DFT results

Crystal, Space group, Functional, Volume per atom [Å³/atom]
Mg3Zn2O5, R-3m, HSE06, 9.5